formula; space group; system; functional; remark; result
MgSc2MnO6; R-3; Cu substituting for Mg, 1 in 4; LDA; -; "net magnetic moment of the simulation cell (spin only) 13 μB; maximum site-projected spin moment 2.870 μB"
HfSnPt2S8; Cm; Bi replacing Sn (BiSn), substitution level 1/4; r²SCAN+D3(BJ); -; "net magnetic moment of the simulation cell (spin only) 1 μB; maximum site-projected spin moment 0.138 μB"
stannite-type CuMn2InSe4; -; Fe replacing Mn (FeMn), substitution level 1/8; r²SCAN+rVV10; -; "net magnetic moment of the simulation cell (spin only) 1 μB; maximum site-projected spin moment 4.328 μB"
HfTi2SiO8; Cmm2; V substituting for Ti (site 2 of 2), 1 in 4; r2SCAN; -; "net magnetic moment of the simulation cell (spin only) 1 μB; maximum site-projected spin moment 0.838 μB"
Hf4S5Se3; P3m1; neutral Se vacancy (VSe) (site 1 of 3), 36 atoms per supercell; r²SCAN+D3(BJ)-ATM; doubtful: the moment doesn't fit the electron count, so bands are partly filled on this k-mesh; "net magnetic moment of the simulation cell (spin only) 1.784 μB; maximum site-projected spin moment 0.270 μB"
Ga6AlN7; Cm; neutral Ga-on-N antisite (site 2 of 7), 28-atom cell; LDA; doubtful: the moment doesn't fit the electron count, so bands are partly filled on this k-mesh; "net magnetic moment of the simulation cell (spin only) 1.368 μB; maximum site-projected spin moment 0.383 μB"
VSn2Pt2Se10; P-3m1; neutral vanadium on the Pt site, 45 atoms per supercell; HSE12; -; "net magnetic moment of the simulation cell (spin only) 6.474 μB; maximum site-projected spin moment 1.983 μB"
Cu2Ti3O8; C2/m; neutral Li interstitial defect (Li_i), 26 atoms per supercell; M08-SO; not the ground state; "net magnetic moment of the simulation cell (spin only) 3 μB; maximum site-projected spin moment 0.844 μB"
ScAuOSe; P2_1; neutral Sc vacancy (VSc) (site 2 of 2), 32 atoms per supercell; PBEsol; doubtful; "net magnetic moment of the simulation cell (spin only) 0.330 μB; maximum site-projected spin moment 0.071 μB"
wurtzite boron nitride; -; Ni replacing B (NiB), substitution level 1/36; r²SCAN+rVV10; -; "net magnetic moment of the simulation cell (spin only) 3 μB; maximum site-projected spin moment 1.595 μB"
ferrous pyrophosphate (Fe2P2O7); C2/m; neutral O vacancy (VO) (site 3 of 3), 33 atoms per supercell; mBEEF; -; "net magnetic moment of the simulation cell (spin only) 24 μB; maximum site-projected spin moment 3.691 μB"
CsKNiC4N4; C2/c; neutral K vacancy, 44-atom cell; r²SCAN+rVV10; -; "net magnetic moment of the simulation cell (spin only) 1 μB; maximum site-projected spin moment 0.282 μB"
Mn2Cr3AlS8; R-3m; neutral S vacancy (VS) (next to 1 Al, 2 Cr and 1 Mn), 28 atoms per supercell; PBEsol; -; "net magnetic moment of the simulation cell (spin only) 2 μB; maximum site-projected spin moment 4.279 μB"
hexagonal gallium(III) sulfide; -; C replacing S (CS) (site 3 of 3), substitution level 1/18; mBEEF; -; "net magnetic moment of the simulation cell (spin only) 2 μB; maximum site-projected spin moment 0.866 μB"
anatase O2Ti; I41/amd; substitutional K impurity at the Ti site, site fraction 1/10; LDA; -; "net magnetic moment of the simulation cell (spin only) 2.969 μB; maximum site-projected spin moment 0.723 μB"
tristrontium silicate (Sr3SiO5); P4/ncc; In replacing Sr (InSr) (6-fold site), substitution level 1/12; PBEsol; -; "net magnetic moment of the simulation cell (spin only) 1 μB; maximum site-projected spin moment 0.175 μB"
MgVO3; Cmcm; Fe replacing vanadium (Fe_V), substitution level 1/8; r²SCAN+rVV10; -; "net magnetic moment of the simulation cell (spin only) 11 μB; maximum site-projected spin moment 3.696 μB"
Ga2Se2Te; I4_1md; Pb replacing Ga (PbGa), substitution level 1/12; PBEsol; -; "net magnetic moment of the simulation cell (spin only) 1 μB; maximum site-projected spin moment 0.186 μB"
NaLaC2O6; Pmc2_1; B replacing C (BC) (site 1 of 2), substitution level 1/8; DD-r²SCANH; doubtful; net magnetic moment of the simulation cell (spin only) 1 μB
Pb3Hf2SnO9; P3m1; P replacing O (PO) (site 2 of 3), substitution level 1/18; r2SCAN; doubtful; "net magnetic moment of the simulation cell (spin only) 0.500 μB; maximum site-projected spin moment 0.230 μB"
tetragonal barium molybdate; -; Rh replacing Mo (RhMo), substitution level 1/4; r2SCAN; -; "net magnetic moment of the simulation cell (spin only) 1 μB; maximum site-projected spin moment 0.387 μB"
Ba4AgAuO6; Cmcm; P replacing O (PO) (site 3 of 3), substitution level 1/12; PBEsol; doubtful; "net magnetic moment of the simulation cell (spin only) 0.500 μB; maximum site-projected spin moment 0.170 μB"
wolframite-type nickel molybdate; -; Al replacing Ni (AlNi), substitution level 1/4; PBEsol; not the ground state; "net magnetic moment of the simulation cell (spin only) 5 μB; maximum site-projected spin moment 1.342 μB"
GaSF; -; Sn replacing Ga (SnGa) in a sheet, substitution level 1/12; PBEsol; -; "net magnetic moment of the simulation cell (spin only) 1 μB; maximum site-projected spin moment 0.161 μB"